We ran HSE06 on CsNiO2 in I-42d and found that its calculated least direct gap is 3.17 eV, its density is 5.26 g/cm³ and its energy above competing phases is 97 meV/atom.